W self-diffusion along the Σ11 (113)[1-10] symmetric tilt grain boundary in bcc W by RPBE (remark: the same calculation in r2SCAN missed its lab check) -> migration barrier of the W vacancy (along [1-10]) 1.71 eV, migration barrier of the W vacancy (along [33-2]) 1.71 eV, migration barrier of the W self-interstitial (along [1-10]) 0.94 eV, migration barrier of the W self-interstitial (along [33-2]) 1.46 eV